DFT results

formula	case	method	shortest nonbonded distance from adsorbate F to surface H [Å]	largest change in S-F bond length on adsorption [Å]
SF6 on β-Si3N4(0001) with surface coverages of 6.0 NH2/nm² and 6.0 NH/nm²	coverage 0.67 per nm², intact	r²SCAN+rVV10	2.59	-0.011